DFT results

- GaAs5Se6Te3 (space group P3m1, no. 156): LDA (remark: doubtful: the gap is so narrow that the bands may be crossed or inverted) calculated smallest direct gap 0.468 eV
- InGa3S4 (space group R3m), at 4 GPa: PET-OMAD-S+D3(BJ) (machine-learned potential) volume 19.8 Å³ per atom
- Cs2Rb2HgSb2 (space group R-3m, no. 166), +1% biaxial strain in the (0001) plane: RS-DDH calculated band gap 1.58 eV
- Na4Y2ScInS8 (space group C2/m, no. 12), +3% biaxial strain in the (100) plane, other dimensions held: r²SCAN onset of strong absorption (10 per μm) 2.987 eV, reflectance at 589 nm 18.90 %, refractive index at 589 nm 2.536, extinction coefficient at 589 nm 0.070, refractive index at 193 nm 2.149, extinction coefficient at 193 nm 1.633
- CdSnAsP (space group C2, no. 5): HSE (remark: doubtful) calculated band gap 0.30 eV
- TaFe4Cd (space group F-43m, no. 216): HISS density of states within about 0.2 eV of the Fermi level 0.403 states/eV per atom, spin polarisation near the Fermi level -25.99 %, largest spin moment on one atom 3.116 μB
- CeIr3B (space group Pm-3m), -1.6% biaxial strain in the (001) plane: MACE-MPA-0 (machine-learned potential) volume 15.2 Å³ per atom
- ordered RbTe0.75Se0.25 (space group Pm, no. 6): LDA calculated band gap 0.70 eV